DFT results

clean Cu(111) + 6.1 I/nm², recoil ejection of CuI from the surface, CuI kicked as a unit along the outward surface normal, shared ligands included, bound by 9 Cu-Cu and 2 I-Cu bonds, Cu 2.22 Å below the topmost atom, 0.66 nm² supercell, T = 0 K, one 5.973 eV recoil trajectory | r²SCAN molecular dynamics | kinetic energy of the CuI along the normal (at 187.26 fs): 1.92 eV | kinetic energy of the CuI along the normal (at 229.11 fs): 1.62 eV | kinetic energy of the CuI along the normal (at 264.98 fs): 1.38 eV | kinetic energy of the CuI along the normal (at 312.81 fs): 1.02 eV | kinetic energy of the CuI along the normal (at 366.62 fs): 0.62 eV | kinetic energy of the CuI along the normal (at 438.37 fs): 0.30 eV